DFT results

PBEsol+D3(BJ) predicts that InAlO3 (R32) (+0.75% uniaxial strain along [1-100]) has a calculated smallest direct gap of 2.752 eV.
HSE06 gives Ba3Hf2TiO9 (P4/mmm) a calculated smallest direct gap of 3.357 eV.
HSE06@PBE predicts that Ga2LuAlO6 (R3) (+2% uniaxial strain along [0001]) has a calculated smallest direct gap of 5.211 eV.
PBE predicts that Y2GeSiO7 (Cm) (+1% isotropic strain within the (010) plane) has a calculated smallest direct gap of 4.350 eV.
HSE06 predicts that Sc2GaAlO6 (P-6m2) (+1.6% uniaxial deformation along [0001], cell otherwise fixed) has a calculated smallest direct gap of 4.966 eV.
GW (G0W0 from PBE) gives HgMgS2 (P3m1) (ε_[0001] = +2%, uniaxial) a calculated smallest direct gap of 1.371 eV.
HSE06@PBE gives KTlI2 (P4/mmm) a calculated smallest direct gap of 3.657 eV.
PBE gives cubic germanium(II) telluride a calculated smallest direct gap of 0.374 eV.
GLLB-SC predicts that TiGeO4 (Cmmm) (at a pressure of 2.5 GPa) has a calculated smallest direct gap of 3.209 eV.
revPBE+D3 gives AlB3N4 (Imm2) (at 1.5 GPa) a calculated smallest direct gap of 2.716 eV.
As measured, unstrained WO3 (P21/c) has a smallest direct gap of 3.5 eV (direct optical gap, photoelectrochemical). PBE predicts that monoclinic tungstia (P21/c) (+1.6% isotropic strain within the (001) plane) has a calculated smallest direct gap of 1.295 eV.
HSE06@PBE gives TaNbSe5 (Cm) (ε_[001] = -1.5%, uniaxial) a calculated smallest direct gap of 1.301 eV.